Computed values

| crystal | symmetry | system | method | remark | result |
|---|---|---|---|---|---|
| wurtzite AlN | P63mc | Ga on Al's site next to O on N's site, charge 0, spin 1/2, about Cs symmetry, nucleus: N with 3 Al at 1.86 to 1.88 Å and 1 Ga at 1.97 Å, 1.97 Å from the atom with the most spin | HSE06 hybrid DFT | this charge is never the stable one | spin-up minus spin-down p occupation in the atom's PAW sphere 0.056 electrons |
| amorphous oxide of Ga and Zn in the atomic ratio 1:2 | - | Ga atom (with a share of the trapped electrons; neighbours O at 1.89, 1.91 and 1.99 Å; nearest metal Zn at 2.37 Å; 4.7 Å from the defect) at interstitial H (charge -1; as a hydroxyl; nearest metals Zn at 2.4 Å, Zn at 2.5 Å, Zn at 2.6 Å, Zn at 2.6 Å and Ga at 3.2 Å) | r2SCAN ΔSCF | not checked against measurements; a learned potential made the glass; metals trap two of the electrons, and in HSE06 such forms are almost never as stable as charge +1; includes a lasting rearrangement of the glass; without the cell's charged background, about 0.2 eV higher per unit of positive charge | Ga 2p core-level shift (CLS) from the mean Ga binding energy in the pristine film -0.81 eV |
| free-standing Hf<sub>0.5</sub>Zr<sub>0.5</sub>O<sub>2</sub> slab (parent phase: tetragonal P42/nmc, orientation: (101), cation layers: 6) | - | indexed on a 3.6 × 3.6 × 5.2 Å cell, Hf and Zr in alternate planes, with 2 H2O taken up on each face, doped with 1 Ge for Hf per 45 Å² cell, dopants in the outermost cation layer at the face with the higher vacuum level before doping | PBEsol on r2SCAN+rVV10 geometries | not checked against measurements | energy of solution of germanium from rutile GeO<sub>2</sub>, forming monoclinic HfO<sub>2</sub> -0.079 eV per Ge |
| HfO<sub>2</sub> | Pca2<sub>1</sub> | N–H complex (N<sub>O</sub>–H<sub>i</sub>), charge -1, spin 1/2, on the O site with 3 Hf at a mean 2.10 Å, about C1 symmetry, nucleus: Hf with 7 O at 2.06 to 2.26 Å, with the most spin | HSE06 hybrid DFT | hardly checked against measurements for such a metal; this charge is never the stable one; the electron may be partly the host's own; the orbital term is left out, and may be large; the isotropic part lacks core polarization | ¹⁷⁷Hf A-tensor eigenvalue of smallest magnitude -11.2 MHz; ¹⁷⁷Hf A-tensor eigenvalue of intermediate magnitude 13.9 MHz; ¹⁷⁷Hf principal hyperfine coupling constant (largest in magnitude) -16.7 MHz |
| initially bare Ru(0001), after adsorbing 5.3 I per nm² | - | 0.76 nm² cell | r2SCAN+rVV10 | - | mean Bader charge before modification of surface Ru bonded to 1 I of the added atoms -0.06 e; q_Ru from Bader analysis, averaged over surface Ru with 1 bonded added I, after modification 0.04 e; average initial length of the Ru–Ru back bonds left unbroken by the modification, for surface Ru atoms that bond to 1 added I 2.656 Å; average backbond length to Ru after the modification for surface Ru bound to 1 of the added I (intact backbonds only) 2.653 Å |
| amorphous oxide of In and Ga in the atomic ratio 2:1 | - | O atom (bonded to 3 In at 2.05 to 2.17 Å), pristine, quenched model 6 | r2SCAN with semicore states | such values missed their lab check; a learned potential made the glass | ¹⁷O QCC (C_Q) 3.68 MHz |
| Si (Fd-3m) with Se on 3.12% of the Si sites (1.5×10²¹ cm⁻³) | - | periodic array of neutral dopants, at the undoped r2SCAN lattice, no spin-orbit coupling | LAK on r2SCAN geometries | not checked against measurements; a negative gap means that bands overlap; its carriers are neither clearly free nor bound | calculated energy gap between the highest occupied and lowest unoccupied bands of the doped cell on the k-point mesh -0.019 eV |
| Hf(HCl)(NH)Cl* → Hf(NH)Cl* + HCl* on Hf/N-terminated HfN(100) | - | - | harmonic transition-state theory on RPBE//rev-vdW-DF2 | freeing the products takes more than this barrier; a reactant or product has no intact minimum; further bonds break past the saddle | lg(k<sub>fwd</sub>/s⁻¹) at 200 °C 11.7; lg(k<sub>fwd</sub>/s⁻¹) at 300 °C 11.8; lg(k<sub>fwd</sub>/s⁻¹) at 400 °C 11.9 |
| cubic Y2O3 | Ia-3 | Ca on Y's site next to Ge on Y's site, charge +2, spin 1, on the Y site with 6 O at a mean 2.28 Å and the Y site with 6 O at a mean 2.28 Å, about C1 symmetry, nucleus: O with 4 Y at 2.20 to 2.36 Å, 2.76 Å from the atom with the most spin | HSE06 hybrid DFT | - | isotropic part of the ¹⁷O hyperfine tensor -6.69 MHz; electron–nuclear dipolar coupling constant T for ¹⁷O (A∥ = A<sub>iso</sub> + 2T) -5.64 MHz; ¹⁷O quadrupolar coupling constant C<sub>Q</sub> 0.95 MHz; EFG asymmetry (V<sub>xx</sub> − V<sub>yy</sub>)/V<sub>zz</sub> 0.74; ∫(ρ↑ − ρ↓) dV over the atom's Voronoi cell 0.064 electrons; local s-channel spin population (PAW-sphere projection) 0.002 electrons |
| amorphous Al2O3 with 7.2 OH per nm² | - | C atom (bonded to 3 H and C; 2.6 Å above the adsorbate-free surface's top heavy atom) of intact adsorbed Zr(NEtMe)4, coverage 0.45 per nm² | r2SCAN on r2SCAN+rVV10 geometries | one small patch, and a learned potential made the glass; the surface is metastable, as it has a lower form; at best metastable, as a reacted form is lower; a bond of the surface opens | C Bader charge (ground state) 0.03 e; QTAIM charge of C in the presence of the core hole, including the hole's charge -1.11 e; screening electrons gained by the adsorbate with the core hole (Bader count, which overstates charge transfer) 0.06 |
| elementary step Si(CH<sub>3</sub>)<sub>2</sub>(CHCH<sub>2</sub>)* → Si(CH<sub>3</sub>)<sub>2</sub>* + CH<sub>2</sub>CH* over Al/Cu-terminated CuAl<sub>2</sub>(101) (θ phase) | - | - | rev-vdW-DF2 | this method missed its lab check | activation barrier relative to the adsorbed reactant 0.47 eV |
| a-In–Ga–Zn–O with cation ratio In:Ga:Zn = 2:1:2 | - | O atom (bonded to 2 Ga and 1 Zn; 2.67 Å from the defect) at an O vacancy (charge 0; the missing O was bonded to 1 In, 1 Ga and 1 Zn; nearest metals Ga at 1.6 Å, In at 1.6 Å, Zn at 2.0 Å, In at 3.3 Å and Zn at 3.4 Å) | HSE06 on r2SCAN geometries | such values missed their lab check; a learned potential made the glass | ¹⁷O QCC (C_Q) 4.60 MHz |